Computed values

compound  case  theory  remark  closest bonding distance of adsorbate O to surface Ge [angstrom]  largest change in O-O bond length on adsorption [angstrom]
O$_{2}$ on the 2×1 reconstructed Ge(100) surface terminated by one Cl per dimer atom  coverage 0.78 per nm², intact  r2SCAN+rVV10  distant slab atoms move, so it may depend on the cell's size; at best metastable, as a reacted form is lower in r2SCAN+rVV10; a bond of the surface opens  1.78  0.333